DFT results

DLPNO-CCSD(T)/CBS//B3LYP-D4 plus ωB97M-V/SMD solvation predicts that the Si-O bond-breaking reaction in wet etching of borosilicate glass (modeled as a SiF₃-OB(OH)₂ cluster) by aqueous HF (3 added explicit waters, c(etchant) = 1 mol/L, along the associative path) (remark: this method missed its lab check) has a G(TS4) − G(separated reactants) for Si-O cleavage at 25 °C of 15.9 kJ/mol and a product-complex free energy at 25 °C, referenced to the free reactants of -5.7 kJ/mol.
B2GP-PLYP-D3(BJ)//ωB97X-D3(BJ) predicts that the gas-phase dissociative electron attachment e⁻ + Se(vinyl) → Se + C2H3⁻ (remark: not checked against measurements) has a thermodynamic energy threshold E_thr at 0 K of 2.56 eV.
transition-state theory on rev-vdW-DF2//r2SCAN+rVV10 predicts that the reaction O-H* + Ru(tmm)(CO)3 → O-Ru(CO)3(tmm·H)* (Ru(tmm)(CO)3 = tricarbonyl(trimethylenemethane)ruthenium) at a full inhibitor layer of butyltrihydroxysilane (bound by Si(nBu)(OH)3 + H* → SiC4H11O2* + H2O; 2.8 per nm²), less one molecule per cell, on a-SiO₂ with an OH site density of 4.1 sites/nm² (A = 1.45 nm², P = 10 Pa) (remark: not checked against measurements; one patch of a glass that a learned potential made; the slab has a lower form; with estimated vibrations) has an Arrhenius activation energy of the reaction from the adsorbed state at 250 °C of 0.86 eV, a base-10 logarithm of the unimolecular rate constant from the adsorbed state in s⁻¹ at 250 °C of 3.7, a log10 of the rate constant of the reverse reaction in s⁻¹ at 250 °C of 6.0 and a lg(r_f / s⁻¹) per site, reverse reaction excluded, T = 250 °C of -5.5.
RPBE on rescaled rev-vdW-DF2 geometries gives atomic B on the Al/Sc-terminated Al3Sc(111) surface (1.1 B atoms/nm², most stable site) (remark: the same calculation in rev-vdW-DF2 missed its lab check on pure metals) a B adsorbate formation energy relative to BH₃(g) less 3/2 H₂(g) (negative means exothermic) of -0.16 eV.